Q: What does r2SCAN+U give for a neutral F vacancy in BaMnF4 (Cmc21) (site 4a at 0 0.46 0.39, F-rich)?
A: The energy of formation is 5.98 eV.